DFT results

Task: estimate the r2SCAN with semicore states result for an In atom (bonded to 6 O at 2.11 to 2.35 Å) in amorphous InGaZnO4 (cooled at 270 K/ps) (defect-free, quenched sample 7) (remark: such values missed their lab check, which had only other elements; a learned potential made the glass).
Answer: C_Q (e²qQ/h) of ¹¹⁵In -195 MHz